Calculated properties

compound  functional  remark  segregation energy from its most stable site in bulk Mo (negative if bound) [eV]
Cl diffusion along the Σ = 5 symmetrical [001] tilt boundary on the (310) plane in body-centred cubic Mo  RPBE  the same calculation in r2SCAN missed its lab check  -1.55